AgCoF₆Sb (space group P4₂nm) by PBE+U => net magnetic moment μ 0.33 μB per atom
BST50 (space group Fm-3m) by DFT (PBEsol) => lattice constant a 7.865 angstrom, crystallographic density Dx 5.690 g/cm3, mean distance to the closest neighbouring atom 2.129 angstrom, shortest Ba–neighbor distance in the first coordination shell 2.781 angstrom, d_max from Ba to its first coordination shell 2.781 angstrom
cubic GeO₃Ti by DFT-LDA (remark: doubtful) => electron effective mass m* 0.27 m_e
F₂Fe₂OS₂Sr₂ (space group I4/mmm), +2% uniaxial strain along [100] by revTPSS => net magnetic moment μ 0.88 μB per atom